EuTiO3Cl (C2/m) by DFT (PBEsol) -> atomic volume 15.1 Å3/atom
Zn₅S₂SeTe₂ (I4̄m2, tetragonal) by MACE-MPA-0 (machine-learned potential) -> atomic volume 24.6 Å3/atom
TiNb₅Ni₉ (Cm, monoclinic) by PET-OMat-S (machine-learned potential) -> atomic volume 13.6 Å3/atom
Mg₂Ga₂S₅ (P3̄m1, trigonal) by HSE06+D3 -> atomic volume 20.0 Å3/atom